Computed values

Crystal & Space group & Case & Theory & Result \\
\hline
CoNiAs & P-62m & (10-10) surface, 10.4 Å film & HSE06 & calculated band gap 0.00 eV \\
indium(I) selenide(0001) surface & P6$_3$/mmc & 11.3 Å slab & r2SCAN & work function 3.59 eV \\